First-principles data

interstitial O atom near the interface of HfO2 with GaN(0001), 5.4 Å into the GaN from interface 2, the N face, (000-1), of GaN against HfO2, bonded to 4 Ga at charge +2, bonded to 2 Ga + 1 N at charge 0, Fermi level at the VBM of GaN, against O2 molecules
functional: HSE06
remark: one site in one model; not checked against measurements
defect formation energy in charge state 0: 1.73 eV